When neutral interstitial Sn (Sn_i) in trigonal ordered Mg2Sn0.5Si0.5O4 [#156] (42-atom supercell, referenced to the pure elements) is calculated with GAM, the energy of formation is 3.1 eV. When a neutral C monovacancy (v_C) (next to 2 Ta, 2 V and 2 W) in monoclinic Ta5W2VC8 [#8] (48 atoms/cell) is calculated with HSE, the density of electronic states g(E) within roughly 0.4 eV on either side of the Fermi level is 0.297 states/eV per atom.